Calculations on AgNiPCl [R3m] (lattice fixed to that of AgNiPBr) with r²SCAN yield a Fermi-surface average of vF of 2.208 10⁵ m/s. With GGA-PBE, we obtain for FePtPd3Ni3 [P-4m2] a cell volume per atom of 13.5 Å^3/atom. Calculations on GaAl2PAs2 [P3m1] (ε_[0001] = +0.75%, uniaxial) with PET-MAD-S 1.6 (machine-learned potential) yield an energy difference ΔE with respect to the unstrained lattice of 0.476 meV/atom and a uniaxial stress (+ tensile, − compressive) of 0.955 GPa. With r²SCAN, we obtain for HfNbN2 [C2/m] a theoretical density of 11.06 g cm⁻³, a mean nearest-neighbour distance of 2.191 Å, a unit-cell parameter a of 10.39 Å, a cell length b of 3.151 Å, a lattice constant c of 5.596 Å and a ∠(a, c) of the conventional cell of 101.2 degrees. With B3LYP, we obtain for Y2VPO8 [I-4m2] a computed energy gap of 4.87 eV. Calculations on GeC [R-3m] (lattice fixed to that of SiC) with GGA-PBE yield a mean nearest-neighbour distance of 1.731 Å and an average distance from the Ge site to its 3 nearest neighbors of 1.928 Å. With GGA-PBE, we obtain for a nanosheet of LaYGeI2 (biaxial in-plane strain ε = +1.5%) a conduction-band effective mass of 0.28 m0. Calculations on SnCdS2 [Cm] with PBE+D3(BJ) yield a lowest zone-center optical phonon frequency (negative if imaginary) of 34.77 cm^-1.